Computed values

| Crystal | Case | Theory | Remark | Result |
|---|---|---|---|---|
| Al atom inserted into amorphous Ge₂As₃Se₅ | in charge state +3, E_F = (E_VBM + E_CBM)/2, averaged over the most favourable site per cell | r2SCAN+rVV10 on r2SCAN geometries | not checked against measurements; a learned potential made the glass; the guest binds to a flaw of the glass in some cells | solution energy relative to bulk Al 0.50 eV; solution energy referenced to the isolated Al atom -3.23 eV |
| OH/H-terminated AlN(101̄0) (one OH on each surface Al, one H on each surface N) | gain peak (mostly the antisymmetric deformation of CH3 bonded to N) in the infrared difference spectrum (after less before, reacting groups only, field normal to the surface, 20 cm-1 line width) of the step O-H* + Hf(NMe2)4 → O-Hf(NMe2)3* + HNMe2, lateral cell size 0.9 nm² | r2SCAN+rVV10 | noisy force constants; the product may have lower forms | harmonic vibrational frequency 1469 cm-1 |